DFT results

Formula	System	Method	Remark	Result
α-quartz SiO2(0001) with 9.7 Q2 silanols (OH groups) per nm²	etch step (*O)2SiF2 + HCl(g) → (*O)SiClF2 + *OH (HCl breaking the Si-O back bond), periodic surface cell, 1.44 nm² in area	rev-vdW-DF2//r²SCAN+rVV10	r2SCAN+rVV10 missed its lab check on barriers; a higher saddle may lie on the way; the saddle covers only a later part of the step	intrinsic activation energy (relative to the adsorbed reactant) 1.64 eV; energy of the TS referenced to the separated reactants 1.15 eV
otherwise clean Si(001)-2×1 with in-plane strain ε∥ = +3.0%	reaction SiH2Cl* → SiHCl* + H* (decomposition of an adsorbed fragment; the group's H moves to a surface Si atom that is three or more bonds from its site, and its Si atom bonds to a surface Si atom that is two bonds from its site) at the two atoms of one dimer (Si-SiH2Cl and Si-Cl), slab model with a 2.51 nm² lateral cell	HSE06-D3(BJ)//r²SCAN+rVV10	r2SCAN+rVV10 missed its lab check on barriers; a bare dimer is flat rather than buckled in some state; a lower path may exist; on this stretched face a flat dimer may be lower	activation energy barrier (E_a) 1.49 eV; activation energy of the reverse reaction 2.33 eV